Simulation summary

With r²SCAN, we obtain for orthorhombic Cu2NaRbBr4 (I222) a pressure derivative of the average refractive index (dn/dP) of 74.06 10⁻³ per GPa, a max. stress optical coefficient (SOC) of 43.2 per TPa, a maximum acousto-optical figure of merit n⁶p²/(ρv³) for longitudinal sound waves of 112.93 10⁻¹⁵ s³/kg and a largest Brillouin scattering figure of merit n⁷p²/ρv of 794.1 10⁻⁹ m² s/kg.
Calculations on rhombohedral Bi2C3N6 (R-3c) with r²SCAN (remark: without LO-TO splitting) yield a top zone-centre optical mode of 2200 cm-1.
Calculations on double perovskite InBiCs2Br6 with r²SCAN+rVV10 yield a mean atomic volume of 39.7 A^3/atom.
With r²SCAN+rVV10, we obtain for hexagonal PrBr3 (P63/m) a density of 5.22 g/cc and a signed distance to the hull of all other phases (positive above) of -248 meV per atom. Measurements on it find a density of 5.28 g/cm³.
With r²SCAN, we obtain for tetragonal Ru2ThB2C (I4/mmm) a total magnetic moment per atom of 0.00 μB per atom.
With r²SCAN+rVV10, we obtain for tetragonal AuCsIBr2 (I4/mmm) a m_e* of 0.24 m0.
With HSE, we obtain for tetragonal ZnF2 (I4/m) a computed energy band gap of 6.53 eV. Experiment gives ZnF2 (P42/mnm) a band gap of 7.0 eV.
With r²SCAN, we obtain for Be2SiO4 (R-3) a clamped-ion dielectric permittivity ε(∞) of 2.74.